Computed values

We ran r2SCAN meta-GGA on the Ca–S complex (CaHf–SO) in monoclinic hafnium dioxide (P21/c, No. 14) (energetically preferred configuration in each charge state) (remark: not checked against measurements) and found that its lowest eigenvalue of the elastic dipole tensor in charge state 0 (positive for lattice expansion) is 13.8 eV, its second-largest principal component of the elastic dipole tensor for charge state 0 (positive if the defect expands the lattice) is 18.7 eV and its largest eigenvalue of the defect force-dipole tensor at charge 0 (positive when the defect expands the lattice) is 31.5 eV.

When the C–Sn complex (CSi–SnSi) in α-quartz silicon dioxide (P3221, No. 154) (energetically preferred configuration in each charge state) is calculated with DD-r2SCAN (remark: not checked against measurements), the lowest eigenvalue of the elastic dipole tensor in charge state 0 (positive for lattice expansion) is -8.3 eV, the second-largest principal component of the elastic dipole tensor for charge state 0 (positive if the defect expands the lattice) is -3.7 eV and the largest eigenvalue of the defect force-dipole tensor at charge 0 (positive when the defect expands the lattice) is 1.9 eV.